Simulation summary

Pt2CoFe9 [P2/m], +3.6% [001]/[010] shear strain by LDA => net moment 2.15 μB/atom
ordered ZnS0.5Se0.5 [Ima2] by PBEsol => energy relative to the R3m order -1.317 meV/atom
Ti2HfBaO7 [Imma] by PBEsol => volume 12.1 Å³/atom
spinel Rh2CdO4, at the lattice parameters of ZnRh2O4 by PBE => lowest optical phonon at the zone centre (negative if imaginary) 129.3 cm⁻¹, birefringence (extraordinary less ordinary index) 0.000
TlScS2 [P6_3/mmc], (10-10) in-plane biaxial strain of +1.2% by PET-OMat-S (machine-learned potential) => volume 23.9 Å³/atom
Tl3AsS3 [R3m], +6.75% [0001]/[11-20] shear strain by PET-OMAD-S (machine-learned potential) => energy relative to the unstrained cell 2.590 meV/atom, shear stress 0.427 GPa
Mo3S5Te, nanosheet, +1% in-plane biaxial strain by PET-MAD-S 1.6 (machine-learned potential) => energy relative to the unstrained cell 2.719 meV/atom, mean in-plane stress, positive in tension 1.382 N/m
Sn3PtSe8 [P-3m1] by PET-OMat-S (machine-learned potential) (remark: doubtful: it includes the strain energy of another functional's geometry) => energy of formation -0.34 eV/atom
α-FeBiO3, +3.6% biaxial strain in (0001), no Poisson relaxation by PBEsol => mean distance to the nearest neighbour 2.026 Å, shortest distance from Fe to its first shell of neighbours 1.961 Å, longest distance from Fe to its first shell of neighbours 2.188 Å
Hg6Cd2S5Se3 [P3m1] by PBEsol => volume 26.6 Å³/atom
PbBi2NiO6 [R3] by PBEsol => net moment 0.20 μB/atom
BaSrZrSnO6 [F-43m] by PBE => volume 14.7 Å³/atom